Within r2SCAN+D3(BJ), the neutral point defect Va_{W} in hexagonal TaNbW2S8 (P-6m2, hexagonal) (48-atom supercell, elemental reference states) is found to have a formation energy E_f of 6.46 eV.
Within HISS, tetragonal Ag2InBS4(100) (I-4, tetragonal) (t_film = 13.9 Å) is found to have a calculated energy band gap of 2.78 eV.
Within DFT (LDA), the neutral point defect Va_{O} (next to 1 Ge and 2 Zr) in monoclinic Zr2TiGeO8 (C2/m, monoclinic) (simulation box of 36 atoms) is found to have a calculated largest spacing between adjacent energy levels near the Fermi level of 2.008 eV and a calculated occupied-unoccupied gap of 2.008 eV.
Within AM05, triclinic Hf9TiN4 (P1, triclinic) (widely separated impurity pair) is found to have a DOS within ~0.4 eV of E_F of 0.600 states/eV per atom.
Rh6CoPt2 (C2/m) was studied in DFT (PBEsol), where its magnetic moment equals 0.29 Bohr magnetons per atom.
monoclinic CdHgZn2Te4(010) (Cm, monoclinic) (t_film = 11.1 Å) was studied in mBEEF (remark: doubtful: it includes the strain energy of another functional's geometry), where its surface energy σ equals 0.17 J m⁻².
The neutral point defect Se_{S} (site 5 of 7) in triclinic Nb2W2S7Se (P1, triclinic) (simulation box of 24 atoms) was studied in r2SCAN+D3(BJ), where its DOS within ~0.4 eV of E_F equals 0.448 states/eV per atom.
Within vdW-DF2, rhombohedral Ga3B2P3Sb2(11-20) (R3m, rhombohedral) (t_film = 5.6 Å) is found to have an electron affinity of 4.86 eV.
hexagonal Ti3Ir2NiGa3(10-10) (P-62m, hexagonal) (t_film = 12.3 Å) was studied in DFT (PBEsol), where its DOS within ~0.2 eV of E_F equals 0.772 states/eV per atom.
The point defect Te_{S} (site 4 of 4) in trigonal TaPt3S4Se4 (P3m1, trigonal) (site fraction 1/12) was studied in PET-OMAD-S (machine-learned potential) (remark: doubtful: it includes the strain energy of another functional's geometry), where its energy of substitution equals 0.95 eV.
Mn substituting for V in B2 VRu (Pm-3m) (1 in 16) was studied in DFT (PBEsol), where its energy of substitution equals -0.03 eV.
orthorhombic Pd3Au2Al (Cmmm, orthorhombic) was studied in r2SCAN+SOC (remark: doubtful: it includes the strain energy of another functional's geometry), where its enthalpy of formation equals -0.47 eV/atom.
Within DFT (PBEsol), tetragonal Hf2NiZnN(100) (P4/nmm, tetragonal) (t_film = 6.8 Å) is found to have a surface energy σ of 1.95 J m⁻².
monoclinic CrAsS4 (C2/m, monoclinic) was studied in optB88-vdW, where its magnetic moment equals 0.50 Bohr magnetons per atom.
Within DFT (PBEsol), tetragonal V2MoO6(001) (P4_2/mnm, tetragonal) (t_film = 16.5 Å) is found to have a calculated energy band gap of 0.00 eV.
rhombohedral Ti2Nb2C3N(11-20) (R-3m, rhombohedral) (t_film = 6.2 Å) was studied in hybrid DFT (HSE06), where its DOS within ~0.2 eV of E_F equals 0.358 states/eV per atom.
The point defect Ti_{Sb} in monoclinic Na2BiSbTe4 (P2/m, monoclinic) (site fraction 1/4) was studied in DFT (r2SCAN), where its a equals 7.651 angstrom, its unit-cell edge length b equals 4.421 angstrom, its length of lattice vector c equals 7.969 angstrom, its average distance from the dopant site to its 6 nearest neighbors equals 2.905 angstrom and its relative change in volume per atom equals -1.537 %.
hexagonal Ba3SnN (P6_3/mmc, hexagonal) was studied in DFT (r2SCAN), where its volume per atom equals 34.5 Å³ per atom.
The neutral point defect Ni_{Cu} in tetragonal Rh3Ni3Cu2Al8 (P4/mmm, tetragonal) (32-atom supercell, elemental reference states) was studied in AM05 (remark: doubtful: it includes the strain energy of another functional's geometry), where its formation energy E_f equals -0.86 eV.
orthorhombic In3Al2As4Sb (Imm2, orthorhombic) was studied in DFT (PBEsol), where its calculated energy band gap equals 0.18 eV.
Within MACE-MPA-0+D3(BJ) (machine-learned potential), monoclinic In3GaTeSe3 (Pm, monoclinic) is found to have a volume per atom of 30.1 Å³ per atom.
Within DFT (PBEsol), monoclinic Mg3HfTi2N6(010) (C2/m, monoclinic) (t_film = 9.2 Å) is found to have a calculated minimum direct band gap of 1.166 eV.
Within hybrid DFT (HSE06), Cs2BaCd2Te4 (C2/m) is found to have a calculated minimum direct band gap of 2.285 eV.
cubic PdAgZn2(110) (Fm-3m, cubic) (t_film = 6.5 Å) was studied in DFT (r2SCAN), where its work function φ equals 4.60 eV.